{"compound": "Ca1 S1 Se1 Sn1", "space_group": "Pmm2, no. 25", "method": "DFT (PBEsol)", "polycrystalline shear modulus in the Voigt-Reuss-Hill approximation [GPa]": 28.00, "Hill Young's modulus E_H [GPa]": 70.70, "Poisson's ratio (Hill)": 0.262, "polycrystalline longitudinal elastic wave velocity v_l [km s⁻¹]": 4.369, "transverse sound velocity v_t of the polycrystalline aggregate [km s⁻¹]": 2.480, "Debye temperature derived from elastic moduli [K]": 282.2}
{"compound": "TiAg2Al3", "space_group": "Pm", "method": "HSE06 hybrid DFT", "electronic density of states near the Fermi level (within about 0.2 eV) [states/eV per atom]": 0.273}
{"compound": "KCuH2", "space_group": "C2/m", "system": "+3% uniaxial strain along [001]", "method": "HSE06 hybrid DFT", "theoretical smallest direct gap [eV]": 2.557}
{"compound": "Hf2 S1 Se1 Te2", "space_group": "P3m1, no. 156", "method": "rVV10", "electronic density of states near the Fermi level (within about 0.4 eV) [states/eV per atom]": 0.271, "polycrystalline shear modulus in the Voigt-Reuss-Hill approximation [GPa]": 20.57, "Hill Young's modulus E_H [GPa]": 51.06, "elastic stiffness c11 [GPa]": 93.99, "elastic stiffness c12 [GPa]": 20.34, "elastic stiffness c13 [GPa]": 12.58}